Calculations on a Zr-for-Ga substitution (Zr_Ga) in ordered In0.5Ga0.5N (space group Pmc2_1) with a hydrogen-like model (on r2SCAN's band mass) (remark: a hydrogen-like estimate) yield an ionisation energy of the defect's deepest level with respect to the nearer band edge (HSE06) of 0.01 eV and a Zr donor level below the conduction band minimum (HSE06) of 0.01 eV.

With a hydrogen-like model (on r2SCAN's band mass), we obtain for a Hf-for-Ga substitution (Hf_Ga) in Lu3Ga5O12 garnet (remark: a hydrogen-like estimate) an ionisation energy of the defect's deepest level with respect to the nearer band edge (HSE06) of 0.03 eV and a Hf donor level below the conduction band minimum (HSE06) of 0.03 eV.